Relaxed structures from a DFT study of an uncharged 180° domain wall in an NbOI2-type monolayer of NbOCl2; at +4% strain along the metal-oxygen chain axis with the other axis held

They can include metastable forms, forms that only their symmetry keeps from distorting, and reference structures, such as a clean host or a free molecule. Many lattices were held, and may come from another functional.

A free-standing sheet (8 Cl, 4 Nb and 4 O atoms), relaxed in r2SCAN+rVV10:
16
Lattice="4.0202 0 0 0 13.3604 0 0 0 18" pbc="T T F"
Cl 0.051 0 7.048
Cl 0.051 6.68 7.048
Cl 3.963 3.34 7.347
Cl 0.16 10.02 7.347
Nb 0.23 1.458 9
O 2.008 1.476 9
Nb 0.23 5.222 9
O 2.008 5.204 9
Nb 3.892 8.139 9
O 2.115 8.156 9
O 2.115 11.884 9
Nb 3.892 11.902 9
Cl 3.963 3.34 10.653
Cl 0.16 10.02 10.653
Cl 0.051 0 10.952
Cl 0.051 6.68 10.952

A free-standing sheet (8 Cl, 4 Nb and 4 O atoms), relaxed in r2SCAN+rVV10:
16
Lattice="4.0202 0 0 0 13.3604 0 0 0 18" pbc="T T F"
Cl 0.003 0 7.06
Cl 0.003 6.68 7.06
Cl 3.976 3.34 7.336
Cl 3.976 10.02 7.336
Nb 0.241 1.466 9
O 2.015 1.509 9
Nb 0.241 5.214 9
O 2.015 5.171 9
Nb 0.241 8.146 9
O 2.015 8.189 9
Nb 0.241 11.895 9
O 2.015 11.852 9
Cl 3.976 3.34 10.664
Cl 3.976 10.02 10.664
Cl 0.003 0 10.94
Cl 0.003 6.68 10.94

A free-standing sheet (8 Cl, 4 Nb and 4 O atoms), relaxed in r2SCAN+rVV10:
16
Lattice="4.0202 0 0 0 13.3604 0 0 0 18" pbc="T T F"
Cl 4.018 0 7.061
Cl 0.104 6.68 7.061
Cl 0.051 3.34 7.335
Cl 0.051 10.02 7.335
O 2.009 1.51 9
Nb 3.783 1.466 9
Nb 0.339 5.214 9
O 2.114 5.17 9
Nb 0.339 8.146 9
O 2.114 8.191 9
O 2.009 11.85 9
Nb 3.783 11.894 9
Cl 0.051 3.34 10.665
Cl 0.051 10.02 10.665
Cl 4.018 0 10.939
Cl 0.104 6.68 10.939

A free-standing sheet (16 Cl, 8 Nb and 8 O atoms), relaxed in r2SCAN+rVV10:
32
Lattice="4.0202 0 0 0 26.7207 0 0 0 18" pbc="T T F"
Cl 0.051 0 7.048
Cl 0.051 13.36 7.048
Cl 4.012 6.68 7.06
Cl 0.11 20.041 7.06
Cl 3.963 3.337 7.341
Cl 3.963 10.023 7.341
Cl 0.159 16.698 7.341
Cl 0.159 23.384 7.341
Nb 0.23 1.459 9
O 2.007 1.476 9
Nb 0.23 5.215 9
O 2.004 5.171 9
Nb 0.23 8.145 9
O 2.004 8.189 9
Nb 0.23 11.902 9
O 2.007 11.884 9
O 2.115 14.837 9
Nb 3.893 14.819 9
O 2.118 18.532 9
Nb 3.893 18.575 9
O 2.118 21.549 9
Nb 3.893 21.506 9
O 2.115 25.244 9
Nb 3.893 25.262 9
Cl 3.963 3.337 10.659
Cl 3.963 10.023 10.659
Cl 0.159 16.698 10.659
Cl 0.159 23.384 10.659
Cl 4.012 6.68 10.94
Cl 0.11 20.041 10.94
Cl 0.051 0 10.952
Cl 0.051 13.36 10.952

A free-standing sheet (16 Cl, 8 Nb and 8 O atoms), relaxed in r2SCAN+rVV10:
32
Lattice="4.0202 0 0 0 26.7207 0 0 0 18" pbc="T T F"
Cl 0.003 0 7.06
Cl 0.003 6.68 7.06
Cl 0.003 13.36 7.06
Cl 0.003 20.041 7.06
Cl 3.976 3.34 7.336
Cl 3.976 10.02 7.336
Cl 3.976 16.7 7.336
Cl 3.976 23.381 7.336
Nb 0.241 1.466 9
O 2.015 1.509 9
Nb 0.241 5.214 9
O 2.015 5.171 9
Nb 0.241 8.146 9
O 2.015 8.189 9
Nb 0.241 11.895 9
O 2.015 11.851 9
Nb 0.241 14.826 9
O 2.015 14.869 9
O 2.015 18.532 9
Nb 0.241 18.575 9
Nb 0.241 21.506 9
O 2.015 21.549 9
O 2.015 25.212 9
Nb 0.241 25.255 9
Cl 3.976 3.34 10.664
Cl 3.976 10.02 10.664
Cl 3.976 16.7 10.664
Cl 3.976 23.381 10.664
Cl 0.003 0 10.94
Cl 0.003 6.68 10.94
Cl 0.003 13.36 10.94
Cl 0.003 20.041 10.94

A free-standing sheet (16 Cl, 8 Nb and 8 O atoms), relaxed in r2SCAN+rVV10:
32
Lattice="4.0202 0 0 0 26.7207 0 0 0 18" pbc="T T F"
Cl 4.017 0.001 7.06
Cl 0.106 6.68 7.06
Cl 0.106 13.361 7.06
Cl 4.017 20.04 7.06
Cl 0.051 3.34 7.334
Cl 0.059 10.02 7.336
Cl 0.051 16.7 7.334
Cl 0.043 23.381 7.336
O 2.009 1.511 9
Nb 3.783 1.467 9
Nb 0.339 5.214 9
O 2.114 5.169 9
Nb 0.345 8.145 9
O 2.119 8.188 9
Nb 0.345 11.895 9
O 2.119 11.853 9
Nb 0.339 14.827 9
O 2.114 14.872 9
O 2.009 18.529 9
Nb 3.783 18.574 9
O 2.003 21.548 9
Nb 3.778 21.506 9
O 2.003 25.213 9
Nb 3.778 25.256 9
Cl 0.051 3.34 10.666
Cl 0.059 10.02 10.664
Cl 0.051 16.7 10.666
Cl 0.043 23.381 10.664
Cl 4.017 0.001 10.94
Cl 0.106 6.68 10.94
Cl 0.106 13.361 10.94
Cl 4.017 20.04 10.94

A free-standing sheet (8 Cl, 4 Nb and 4 O atoms), relaxed in PBEsol:
16
Lattice="4.0231 0 0 0 13.3007 0 0 0 18" pbc="T T F"
Cl 0.051 0 7.068
Cl 0.051 6.65 7.068
Cl 3.966 3.325 7.362
Cl 0.159 9.976 7.362
Nb 0.234 1.457 9
O 2.015 1.473 9
Nb 0.234 5.193 9
O 2.015 5.178 9
O 2.111 8.123 9
Nb 3.891 8.108 9
O 2.111 11.828 9
Nb 3.891 11.843 9
Cl 3.966 3.325 10.638
Cl 0.159 9.976 10.638
Cl 0.051 0 10.932
Cl 0.051 6.65 10.932

A free-standing sheet (8 Cl, 4 Nb and 4 O atoms), relaxed in PBEsol:
16
Lattice="4.0231 0 0 0 13.3007 0 0 0 18" pbc="T T F"
Cl 0.004 0 7.08
Cl 0.004 6.65 7.08
Cl 3.974 3.325 7.349
Cl 3.974 9.976 7.349
Nb 0.242 1.466 9
O 2.02 1.507 9
O 2.02 5.143 9
Nb 0.242 5.184 9
Nb 0.242 8.116 9
O 2.02 8.158 9
Nb 0.242 11.835 9
O 2.02 11.794 9
Cl 3.974 3.325 10.651
Cl 3.974 9.976 10.651
Cl 0.004 0 10.92
Cl 0.004 6.65 10.92

A free-standing sheet (8 Cl, 4 Nb and 4 O atoms), relaxed in PBEsol:
16
Lattice="4.0231 0 0 0 13.3007 0 0 0 18" pbc="T T F"
Cl 0 0 7.081
Cl 0.102 6.65 7.081
Cl 0.051 3.325 7.348
Cl 0.051 9.976 7.348
O 2.01 1.508 9
Nb 3.788 1.466 9
O 2.115 5.142 9
Nb 0.337 5.185 9
Nb 0.337 8.116 9
O 2.115 8.159 9
O 2.01 11.793 9
Nb 3.788 11.835 9
Cl 0.051 3.325 10.652
Cl 0.051 9.976 10.652
Cl 0 0 10.919
Cl 0.102 6.65 10.919

A free-standing sheet (16 Cl, 8 Nb and 8 O atoms), relaxed in PBEsol:
32
Lattice="4.0231 0 0 0 26.6015 0 0 0 18" pbc="T T F"
Cl 0.051 0 7.068
Cl 4.021 6.65 7.08
Cl 0.051 13.301 7.068
Cl 0.104 19.951 7.08
Cl 3.967 3.322 7.356
Cl 3.967 9.979 7.356
Cl 0.158 16.623 7.356
Cl 0.158 23.279 7.356
Nb 0.234 1.458 9
O 2.015 1.473 9
O 2.014 5.143 9
Nb 0.236 5.185 9
Nb 0.236 8.116 9
O 2.014 8.158 9
Nb 0.234 11.843 9
O 2.015 11.828 9
O 2.111 14.774 9
Nb 3.891 14.759 9
O 2.111 18.444 9
Nb 3.889 18.486 9
Nb 3.889 21.416 9
O 2.111 21.458 9
O 2.111 25.129 9
Nb 3.891 25.143 9
Cl 3.967 3.322 10.644
Cl 3.967 9.979 10.644
Cl 0.158 16.623 10.644
Cl 0.158 23.279 10.644
Cl 0.051 0 10.932
Cl 4.021 6.65 10.92
Cl 0.051 13.301 10.932
Cl 0.104 19.951 10.92

A free-standing sheet (16 Cl, 8 Nb and 8 O atoms), relaxed in PBEsol:
32
Lattice="4.0231 0 0 0 26.6015 0 0 0 18" pbc="T T F"
Cl 0.004 0 7.08
Cl 0.004 6.65 7.08
Cl 0.004 13.301 7.08
Cl 0.004 19.951 7.08
Cl 3.974 3.325 7.349
Cl 3.974 9.976 7.349
Cl 3.974 16.626 7.349
Cl 3.974 23.276 7.349
Nb 0.242 1.466 9
O 2.02 1.507 9
O 2.02 5.143 9
Nb 0.242 5.184 9
Nb 0.242 8.116 9
O 2.02 8.158 9
Nb 0.242 11.835 9
O 2.02 11.794 9
Nb 0.242 14.767 9
O 2.02 14.808 9
O 2.02 18.444 9
Nb 0.242 18.485 9
Nb 0.242 21.417 9
O 2.02 21.458 9
Nb 0.242 25.136 9
O 2.02 25.094 9
Cl 3.974 3.325 10.651
Cl 3.974 9.976 10.651
Cl 3.974 16.626 10.651
Cl 3.974 23.276 10.651
Cl 0.004 0 10.92
Cl 0.004 6.65 10.92
Cl 0.004 13.301 10.92
Cl 0.004 19.951 10.92

A free-standing sheet (16 Cl, 8 Nb and 8 O atoms), relaxed in PBEsol:
32
Lattice="4.0231 0 0 0 26.6015 0 0 0 18" pbc="T T F"
Cl 4.022 0 7.081
Cl 0.103 6.65 7.081
Cl 0.103 13.301 7.081
Cl 4.022 19.951 7.081
Cl 0.051 3.325 7.348
Cl 0.052 9.976 7.349
Cl 0.051 16.626 7.348
Cl 0.05 23.276 7.349
O 2.01 1.509 9
Nb 3.788 1.466 9
O 2.116 5.142 9
Nb 0.337 5.185 9
Nb 0.343 8.116 9
O 2.12 8.157 9
Nb 0.343 11.835 9
O 2.12 11.794 9
Nb 0.337 14.766 9
O 2.116 14.809 9
O 2.01 18.442 9
Nb 3.788 18.486 9
Nb 3.783 21.417 9
O 2.005 21.458 9
O 2.005 25.095 9
Nb 3.783 25.135 9
Cl 0.051 3.325 10.652
Cl 0.052 9.976 10.651
Cl 0.051 16.626 10.652
Cl 0.05 23.276 10.651
Cl 4.022 0 10.919
Cl 0.103 6.65 10.919
Cl 0.103 13.301 10.919
Cl 4.022 19.951 10.919

A free-standing sheet (8 Cl, 4 Nb and 4 O atoms), relaxed in LDA:
16
Lattice="3.9739 0 0 0 13.1809 0 0 0 18" pbc="T T F"
Cl 0.051 0 7.078
Cl 0.051 6.59 7.078
Cl 3.926 3.295 7.365
Cl 0.149 9.886 7.365
Nb 0.224 1.448 9
O 2.016 1.464 9
Nb 0.224 5.142 9
O 2.016 5.127 9
Nb 3.851 8.039 9
O 2.059 8.054 9
O 2.059 11.717 9
Nb 3.851 11.733 9
Cl 3.926 3.295 10.635
Cl 0.149 9.886 10.635
Cl 0.051 0 10.922
Cl 0.051 6.59 10.922

A free-standing sheet (8 Cl, 4 Nb and 4 O atoms), relaxed in LDA:
16
Lattice="3.9739 0 0 0 13.1809 0 0 0 18" pbc="T T F"
Cl 0.002 0 7.09
Cl 0.002 6.59 7.09
Cl 3.926 3.295 7.354
Cl 3.926 9.886 7.354
Nb 0.223 1.456 9
O 2.012 1.496 9
Nb 0.223 5.134 9
O 2.012 5.095 9
Nb 0.223 8.047 9
O 2.012 8.086 9
Nb 0.223 11.725 9
O 2.012 11.685 9
Cl 3.926 3.295 10.646
Cl 3.926 9.886 10.646
Cl 0.002 0 10.91
Cl 0.002 6.59 10.91

A free-standing sheet (8 Cl, 4 Nb and 4 O atoms), relaxed in LDA:
16
Lattice="3.9739 0 0 0 13.1809 0 0 0 18" pbc="T T F"
Cl 0.001 0 7.09
Cl 0.1 6.59 7.09
Cl 0.051 3.295 7.353
Cl 0.051 9.886 7.353
O 1.968 1.497 9
Nb 3.758 1.456 9
Nb 0.317 5.135 9
O 2.107 5.094 9
Nb 0.317 8.046 9
O 2.107 8.087 9
O 1.968 11.684 9
Nb 3.758 11.725 9
Cl 0.051 3.295 10.647
Cl 0.051 9.886 10.647
Cl 0.001 0 10.91
Cl 0.1 6.59 10.91

A free-standing sheet (16 Cl, 8 Nb and 8 O atoms), relaxed in LDA:
32
Lattice="3.9739 0 0 0 26.3617 0 0 0 18" pbc="T T F"
Cl 0.051 0 7.079
Cl 0.005 6.59 7.09
Cl 0.051 13.181 7.079
Cl 0.096 19.771 7.09
Cl 3.927 3.292 7.36
Cl 3.927 9.889 7.36
Cl 0.148 16.473 7.36
Cl 0.148 23.069 7.36
Nb 0.223 1.449 9
O 2.016 1.464 9
Nb 0.225 5.135 9
O 2.015 5.095 9
Nb 0.225 8.046 9
O 2.015 8.086 9
Nb 0.223 11.732 9
O 2.016 11.717 9
O 2.059 14.645 9
Nb 3.852 14.63 9
O 2.06 18.276 9
Nb 3.85 18.316 9
Nb 3.85 21.227 9
O 2.06 21.267 9
O 2.059 24.898 9
Nb 3.852 24.913 9
Cl 3.927 3.292 10.64
Cl 3.927 9.889 10.64
Cl 0.148 16.473 10.64
Cl 0.148 23.069 10.64
Cl 0.051 0 10.921
Cl 0.005 6.59 10.91
Cl 0.051 13.181 10.921
Cl 0.096 19.771 10.91

A free-standing sheet (16 Cl, 8 Nb and 8 O atoms), relaxed in LDA:
32
Lattice="3.9739 0 0 0 26.3617 0 0 0 18" pbc="T T F"
Cl 0.002 0 7.09
Cl 0.002 6.59 7.09
Cl 0.002 13.181 7.09
Cl 0.002 19.771 7.09
Cl 3.926 3.295 7.354
Cl 3.926 9.886 7.354
Cl 3.926 16.476 7.354
Cl 3.926 23.067 7.354
Nb 0.223 1.456 9
O 2.012 1.496 9
Nb 0.223 5.134 9
O 2.012 5.095 9
Nb 0.223 8.047 9
O 2.012 8.086 9
Nb 0.223 11.725 9
O 2.012 11.685 9
Nb 0.223 14.637 9
O 2.012 14.676 9
Nb 0.223 18.315 9
O 2.012 18.276 9
Nb 0.223 21.228 9
O 2.012 21.267 9
Nb 0.223 24.905 9
O 2.012 24.866 9
Cl 3.926 3.295 10.646
Cl 3.926 9.886 10.646
Cl 3.926 16.476 10.646
Cl 3.926 23.067 10.646
Cl 0.002 0 10.91
Cl 0.002 6.59 10.91
Cl 0.002 13.181 10.91
Cl 0.002 19.771 10.91

A free-standing sheet (16 Cl, 8 Nb and 8 O atoms), relaxed in LDA:
32
Lattice="3.9739 0 0 0 26.3617 0 0 0 18" pbc="T T F"
Cl 0 0 7.09
Cl 0.101 6.59 7.09
Cl 0.101 13.181 7.09
Cl 0 19.771 7.09
Cl 0.051 3.295 7.353
Cl 0.052 9.886 7.354
Cl 0.051 16.476 7.353
Cl 0.049 23.067 7.354
O 1.968 1.497 9
Nb 3.758 1.456 9
Nb 0.317 5.135 9
O 2.107 5.093 9
Nb 0.323 8.047 9
O 2.113 8.085 9
Nb 0.323 11.725 9
O 2.113 11.686 9
Nb 0.317 14.637 9
O 2.107 14.678 9
O 1.968 18.274 9
Nb 3.758 18.316 9
Nb 3.752 21.227 9
O 1.962 21.266 9
O 1.962 24.867 9
Nb 3.752 24.906 9
Cl 0.051 3.295 10.647
Cl 0.052 9.886 10.646
Cl 0.051 16.476 10.647
Cl 0.049 23.067 10.646
Cl 0 0 10.91
Cl 0.101 6.59 10.91
Cl 0.101 13.181 10.91
Cl 0 19.771 10.91
